Σ57 (445)[1-10] symmetric tilt grain boundary in fcc Al
functional: DFT-r2SCAN
remark: not checked against measurements
separation energy per unit area with respect to the crystal's relaxed free surfaces: 1.50 J m⁻²
W_sep (perfect crystal, cleaved on the boundary planes): 1.96 J m⁻²

Σ9 (114)[1-10] symmetric tilt grain boundary in diamond-cubic Ge
functional: DFT-r2SCAN
remark: not checked against measurements; a lower structure may exist; may depend on the cell's size; the boundary is a wide layer
separation energy per unit area with respect to the crystal's relaxed free surfaces: 2.28 J m⁻²

Σ37 (610)[001] symmetric tilt grain boundary in bcc W
functional: DFT-r2SCAN
remark: not checked against measurements
separation energy per unit area with respect to the crystal's relaxed free surfaces: 6.16 J m⁻²
W_sep (perfect crystal, cleaved on the boundary planes): 8.56 J m⁻²

Σ3 (77-5)_1/(-1 -1 11)_2 ATGB (rotation axis [1-10]) in diamond-cubic Si
functional: DFT-r2SCAN
remark: not checked against measurements; a lower structure may exist; may depend on the cell's size
separation energy per unit area with respect to the crystal's relaxed free surfaces: 2.69 J m⁻²

Σ3 (771)_1/(113)_2 ATGB (rotation axis [1-10]) in diamond-cubic C
functional: DFT-r2SCAN
remark: not checked against measurements; a lower structure may exist; may depend on the cell's size
separation energy per unit area with respect to the crystal's relaxed free surfaces: 9.31 J m⁻²

symmetric Σ19 [1-10] (116) tilt boundary of BCC tantalum
functional: DFT-r2SCAN
remark: not checked against measurements
separation energy per unit area with respect to the crystal's relaxed free surfaces: 4.32 J m⁻²
W_sep (perfect crystal, cleaved on the boundary planes): 5.76 J m⁻²

(41-54) twin in WC-type TaN
functional: DFT-r2SCAN
remark: not checked against measurements; a lower structure may exist
separation energy per unit area with respect to the crystal's relaxed free surfaces: 3.35 J m⁻²

the (111) twin boundary in β-Ga2O3
functional: DFT-r2SCAN
remark: not checked against measurements
separation energy per unit area with respect to the crystal's relaxed free surfaces: 2.35 J m⁻²
W_sep (perfect crystal, cleaved on the boundary planes): 3.09 J m⁻²

Σ43 (335)[1-10] symmetric tilt grain boundary in rock-salt ZrN
functional: DFT-r2SCAN
remark: not checked against measurements
separation energy per unit area with respect to the crystal's relaxed free surfaces: 2.98 J m⁻²
W_sep (perfect crystal, cleaved on the boundary planes): 5.27 J m⁻²

the Σ3 (11-1)/(-1-15)[1-10] asymmetric tilt grain boundary in bcc Nb
functional: DFT-r2SCAN
remark: not checked against measurements
separation energy per unit area with respect to the crystal's relaxed free surfaces: 4.57 J m⁻²
W_sep (perfect crystal, cleaved on the boundary planes): 5.07 J m⁻²

Σ3 (110) twist grain boundary in rock-salt TaC
functional: DFT-r2SCAN
remark: not checked against measurements
separation energy per unit area with respect to the crystal's relaxed free surfaces: 4.07 J m⁻²
W_sep (perfect crystal, cleaved on the boundary planes): 6.85 J m⁻²

Σ3 asymmetric tilt GB in fcc Cu, (11 11 -7) plane of one grain facing (-1 -1 17) of the other, tilt axis [1-10]
functional: DFT-r2SCAN
remark: not checked against measurements
separation energy per unit area with respect to the crystal's relaxed free surfaces: 2.86 J m⁻²
W_sep (perfect crystal, cleaved on the boundary planes): 3.50 J m⁻²

the (42-63) twin boundary in WC-type MoP
functional: DFT-r2SCAN
remark: not checked against measurements
separation energy per unit area with respect to the crystal's relaxed free surfaces: 2.89 J m⁻²
W_sep (perfect crystal, cleaved on the boundary planes): 4.82 J m⁻²

the (10-13)[1-210] symmetric tilt grain boundary in hcp Re
functional: DFT-r2SCAN
remark: not checked against measurements
separation energy per unit area with respect to the crystal's relaxed free surfaces: 6.39 J m⁻²
W_sep (perfect crystal, cleaved on the boundary planes): 6.96 J m⁻²

Σ37 (43-70)[0001] symmetric tilt grain boundary in hcp Ru
functional: DFT-r2SCAN
remark: not checked against measurements; may depend on the cell's size
separation energy per unit area with respect to the crystal's relaxed free surfaces: 5.59 J m⁻²

hcp Os (22-41)[1-100] symmetric tilt grain boundary
functional: DFT-r2SCAN
remark: not checked against measurements
separation energy per unit area with respect to the crystal's relaxed free surfaces: 6.36 J m⁻²
W_sep (perfect crystal, cleaved on the boundary planes): 8.75 J m⁻²